Calculated properties

## reduced-density amorphous InGaZnO4 (ρ = 4.75 g cm⁻³), In atom (neighbours O at 2.07, 2.12, 2.17, 2.20 and 2.22 Å; nearest metal Zn at 2.89 Å; 3.71 Å from the defect) at an O vacancy holding one H (charge 0; as H on metal; the missing O was bonded to 3 In; nearest metals In at 1.8 Å, In at 2.0 Å, In at 2.2 Å, Zn at 3.1 Å and Zn at 3.3 Å)
LAK on r2SCAN geometries results
remark: not checked against measurements; a learned potential made the glass; it may ionize in a larger cell; the isotropic part lacks core polarization; this form is never the stable one in HSE06
a_iso(¹¹⁵In): 34.2 MHz
¹¹⁵In A-tensor principal value (smallest by absolute value): 33.5 MHz
middle eigenvalue of the In-115 hyperfine matrix (ordered by magnitude): 33.7 MHz
strongest principal hyperfine coupling to the indium-115 nucleus: 35.5 MHz